Computed values

fluorinated wurtzite ZnO(10-10) with 11.9 F per nm², surface Zn atom (bonded to 2 F and O, and to F of the adsorbate; 1.2 Å below the adsorbate-free surface's top heavy atom; one of 2 alike) beside reacted ClF3 (split into ClF2 (on O and Zn) and F (on Zn)), areal coverage of 0.75 per square nanometer; HSE06 ΔSCF on r2SCAN+rVV10 geometries (remark: its lab check passed, but had no case like this; the surface is metastable, as it has a lower form; other products may be lower); XPS chemical shift of Zn 2p3/2 from the substrate component 0.70 eV